tetragonal GeSi3 (101) surface [P-4m2], outermost layer 2 Si, subsurface GeSi, from the bulk band edges | HSE06 | IP: 5.06 eV
monoclinic CaLa2PtO6 (001) surface [P2_1/c], outermost layer half a layer of La, subsurface O, from the bulk band edges | r2SCAN | IP: 3.43 eV
Cu2MgSnTe4 [I-42m], (110) surface, ending in MgSnTe2 over Cu2Te2, from the bulk band edges | r2SCAN+rVV10 | IP: 5.11 eV
Bi6Cr2O15 [Ccc2], (100) surface, ending in half a plane of O over O and O, from the bulk band edges | r2SCAN | IP: 6.88 eV
tetragonal Ba4P2O (112) surface [I4/mmm], outermost layer half a layer of O, subsurface P, from the bulk band edges | HSE06 | IP: 3.29 eV
rhombohedral FeGaF6 (11-20) surface [R-3], outermost layer 2 F, subsurface F, from the bulk band edges | r2SCAN+U | IP: 11.31 eV
orthorhombic Ag3SbS4 (100) surface [Pmn2_1], outermost layer AgS, subsurface AgSbS2, from the bulk band edges | r2SCAN | IP: 5.80 eV
tetragonal Ba2InO3F (102) surface [P4/nmm], outermost layer O, subsurface In (out of InO), half a layer of Ba, O, O (out of InO) and F, from the bulk band edges | HSE06 | IP: 4.18 eV
Ba2MnUO6 [Fm-3m], (210) surface, ending in O (out of Ba2O2) over MnUO3 (out of MnUO4) and Ba2O2, from the bulk band edges | HSE06 | IP: 4.47 eV
hexagonal CdSe (11-20) surface [P6_3mc], outermost layer CdSe, subsurface CdSe, from the bulk band edges | HSE06 | IP: 6.28 eV [measured: CdSe (wurtzite, P63mc): ionisation energy = 6.5 eV]
monoclinic MgGa2TeO6 (100) surface [C2/c], outermost layer Ga, subsurface O, from the bulk band edges | r2SCAN | IP: 6.13 eV
orthorhombic SnGe3Te4 (110) surface [Pmn2_1], outermost layer Te, subsurface Ge, from the bulk band edges | r2SCAN+rVV10 | IP: 4.50 eV